When Ge₂ZrF₈ (space group No. 12) is calculated with SG4, the computed widest gap near the Fermi level is 4.264 eV and the computed gap between filled and empty levels is 4.264 eV.

When antimony replacing tellurium (next to 1 Be and 3 Zn) in Be₂HgZnTe₄ (space group No. 156) (1 in 16) is calculated with HSE, the computed widest gap near the Fermi level is 1.363 eV and the computed gap between filled and empty levels is 0.000 eV.

We ran GGA-PBEsol on a neutral scandium-on-indium antisite in ScInAl₆N₈ (space group No. 156) (64-atom cell) and found that its computed widest gap near the Fermi level is 2.197 eV and its computed gap between filled and empty levels is 2.197 eV.

We ran HSEsol on aluminum replacing gallium (site 4 of 4) in Ga₆AsSb₅ (space group No. 146) (1 in 12) and found that its computed widest gap near the Fermi level is 0.445 eV and its computed gap between filled and empty levels is 0.445 eV.

We ran HSE on a neutral P interstitial in Ga3Al5P8 (space group Amm2) (32-atom cell) and found that its computed widest gap near the Fermi level is 0.734 eV and its computed gap between filled and empty levels is 0.000 eV.

When silver dicyanamide (space group No. 62) is calculated with optB88-vdW, the computed widest gap near the Fermi level is 3.667 eV and the computed gap between filled and empty levels is 3.667 eV.

When In2GaAl4P7 (space group Cm) is calculated with HSE, the computed widest gap near the Fermi level is 2.167 eV and the computed gap between filled and empty levels is 2.167 eV.

We ran PBEsol+D3(BJ) on In₂GaAlP₄ (space group No. 6) and found that its computed widest gap near the Fermi level is 1.272 eV and its computed gap between filled and empty levels is 1.272 eV. In the lab, Al0.25Ga0.25In0.5P (alloy, F-43m) shows a band gap of 2.25 eV (disordered alloy, at direct-indirect crossover composition).

When chalcopyrite cadmium tin arsenide is calculated with HISS, the computed widest gap near the Fermi level is 0.546 eV and the computed gap between filled and empty levels is 0.546 eV. In experiments on CdSnAs2 (I-42d), the band gap is 0.26 eV (chalcopyrite, 0 K).

When Pd substituting for Al in YAlO3 (space group Pnma) (1 in 8) is calculated with HSE, the computed widest gap near the Fermi level is 2.864 eV, the computed gap between filled and empty levels is 2.458 eV, the net spin moment of the cell is 1 μB and the largest spin moment on one atom is 0.614 μB.

We ran mBEEF on a neutral astatine vacancy in MnAt₂ (space group No. 12) (36-atom cell) and found that its computed widest gap near the Fermi level is 1.948 eV and its computed gap between filled and empty levels is 0.000 eV.

We ran HSE on a neutral P vacancy (site 3 of 4) in Al2PAs (space group P1) (32-atom cell) and found that its computed widest gap near the Fermi level is 0.701 eV and its computed gap between filled and empty levels is 0.000 eV.

We ran r2SCAN+rVV10 on Nb₂FePtSn₂ (space group No. 122) and found that its computed widest gap near the Fermi level is 0.700 eV and its computed gap between filled and empty levels is 0.700 eV.

We ran HSE on Ta substituting for Hf in YAgHfS4 (space group Imma) (25% Ta) and found that its computed widest gap near the Fermi level is 1.026 eV and its computed gap between filled and empty levels is 0.000 eV.

When Ag4Cd2Sn2Te7Se (space group P1) (close pair) is calculated with HSE, the computed widest gap near the Fermi level is 0.598 eV, the computed gap between filled and empty levels is 0.598 eV and the interaction energy of the pair (negative for attraction) is -0.010 eV.

When sulfur replacing tellurium in LaYO₂Te (space group No. 107) (1 in 5) is calculated with r²SCAN, the computed widest gap near the Fermi level is 2.346 eV and the computed gap between filled and empty levels is 2.346 eV.